HSE06 ΔSCF on r2SCAN+rVV10 geometries gives a surface Al atom (bonded to 3 N, and to C of the adsorbate; 0.1 Å above the adsorbate-free surface's top heavy atom) beside reacted AlMe3 (split into C2H6Al (on Al and N) and CH3 (on Al)) on bare AlN(10-10) (coverage 1.08 per nm²) (remark: its lab check passed, but had no case like this; other products may be lower) an Al 2p3/2 binding energy shift relative to the substrate peak of -0.06 eV.

HSE06 ΔSCF on r2SCAN+rVV10 geometries gives a surface Al atom (bonded to 4 O, and to O of the adsorbate; 1.8 Å below the adsorbate-free surface's top heavy atom) beside reacted MeSO3H (split into CH3O3S (on Al) and H (on O)) on a-Al2O3 functionalized with OH at 7.2 groups/nm² (coverage = 0.90/nm2) (remark: its lab check passed, but had no case like this; one small patch, and a learned potential made the glass; the surface is metastable, as it has a lower form; other products may be lower) an Al 2p3/2 binding energy shift relative to the substrate peak of 0.56 eV.

PBEsol ΔSCF on r2SCAN+rVV10 geometries predicts that an Al atom (bonded to O and 2 C, and to O of the surface) of intact adsorbed AlMe2(OiPr) on a-SiO2 functionalized with OH at 4.1 groups/nm² (coverage = 0.69/nm2) (remark: not checked against measurements; one small patch, and a learned potential made the glass; the surface is metastable, as it has a lower form; at best metastable, as a reacted form is lower) has an Al 2p3/2 core-level binding energy shift ΔE_B referenced to Al bonded to O and 2 C in the free Al(CH3)2(OiPr) molecule of -0.33 eV.

PBEsol ΔSCF on r2SCAN+rVV10 geometries gives a surface Al atom (bonded to 6 Ni and 4 Al, and to Ga of the adsorbate; level with the adsorbate-free surface's top heavy atom) beside reacted GaEt3 (split into C4H10Ga (on Al and Ni) and C2H5 (on Al and Ni)) on clean NiAl(110) (coverage = 1.08/nm2) (remark: its lab check passed, but had no case like this; other products may be lower) an Al 2p3/2 binding energy shift relative to the substrate peak of 0.10 eV.